crystal	system	functional	remark	result
reaction Ru(cymene)* → Ru(cyclo[C(C(CH3)2)CHCHC(CH3)CHCH])* + H* on Ru(10-11)	cymene: p-cymene	harmonic transition-state theory on optB88-vdW//rev-vdW-DF2	the same calculation in rev-vdW-DF2 missed its lab check on barriers; an adsorbate's ring lies on the surface, and has nearly left its metal	log10 of the reverse reaction rate per site in s⁻¹ at unit coverages and 300 °C 1.4
the reaction RhO(EtCp)* → RhO* + (EtCp)* on Rh(100)	-	harmonic transition-state theory on optB88-vdW//rev-vdW-DF2	the same calculation in rev-vdW-DF2 missed its lab check on barriers; further bonds break past the saddle	log10 of the reverse reaction rate per site in s⁻¹ at unit coverages and 300 °C 5.9
surface reaction SiH3Cl* → SiH3* + Cl* over NiSi(111) (Ni/Si termination) at an iPr-amd coverage of 1.3 per nm²	1.54 nm² cell, iPr-amd: N,N'-diisopropylacetamidinate	harmonic transition-state theory on optB88-vdW//rev-vdW-DF2	the same calculation in rev-vdW-DF2 missed its lab check on clean surfaces' barriers; only an estimate, as no saddle converged	log10 of the reverse reaction rate per site in s⁻¹ at unit coverages and 300 °C -0.4; log10 γ (reaction probability per gas-phase collision with the surface, no blocking by the layer, 300 °C) -2.0
elementary step AlH(CH3)2* → AlH(CH3)* + CH3* on NiAl(110) (Al/Ni termination) precovered with 2.4 Cp per nm²	supercell area of 1.64 nm²	harmonic transition-state theory on rev-vdW-DF2	this method missed its lab check on clean surfaces' barriers; the search may have missed a lower arrangement of the layer	log10 of the reverse reaction rate per site in s⁻¹ at unit coverages and 300 °C 10.0
*SiH2I → *SiH2 + *I over Mo(111)	-	harmonic transition-state theory on r²SCAN+rVV10//rev-vdW-DF2	the same calculation in rev-vdW-DF2 missed its lab check on barriers; no saddle, as the path falls straight to the products; a reactant or product has no intact minimum	log10 of the reverse reaction rate per site in s⁻¹ at unit coverages and 300 °C -6.3
the reaction N2H4* → NH2NH* + H* on Ir(111) precovered with 3.1 acac per nm²	1.61 nm² cell, acac: acetylacetonate	harmonic transition-state theory on optB88-vdW//rev-vdW-DF2	the same calculation in rev-vdW-DF2 missed its lab check on clean surfaces' barriers; the layer rearranges into a lower form than its reference; the layer rearranges into a higher form than its reference, and a lower one may exist; the layer has a lower arrangement that the search missed; the barrier may be too high, as the path starts above the reactants' lowest state; the search may have missed a lower arrangement of the layer	log10 of the reverse reaction rate per site in s⁻¹ at unit coverages and 300 °C 7.9
reaction Si3H8* → SiH3SiH2* + SiH3* on Si-terminated IrSi(011) (axes b < a < c) precovered with 5.1 F per nm²	supercell area of 1.57 nm²	harmonic transition-state theory on rev-vdW-DF2	this method missed its lab check on clean surfaces' barriers; a bond is so stretched that an adsorbate may be little more than its pieces; the surface itself rearranges; only an estimate, as no saddle converged; further bonds break past the saddle	log10 of the reverse reaction rate per site in s⁻¹ at unit coverages and 300 °C -12.8